DFT (PBEsol) gives CdHg$_{5}$S$_{5}$Se (space group P3m1) (remark: doubtful) a formation energy of -0.25 eV atom⁻¹.
DFT (PBEsol) predicts that a (10$\bar{1}$0)-oriented film of zirconium nitride (ZrN) (t ≈ 8 Å, outermost N atoms replaced with P) has a computed electronic band gap of 0.00 eV.